DFT results

Formula  Case  Theory  Remark  ²⁹Si a_iso [MHz]  A_dip(²⁹Si) (A∥ = A_iso + 2A_dip) [MHz]
4H-carborundum  substitutional Be on the Si site complexed with substitutional Cl on the C site, 4H polytype, charge 0, spin 1/2, on the hexagonal site of C and the quasi-cubic site of Si, about C1 symmetry, nucleus: Si with 3 C at 1.83 Å, 1 Cl at 2.50 Å and 3 Si at 2.63 to 2.65 Å, with the most spin  HSE  the isotropic part lacks core polarization  -105  -45.9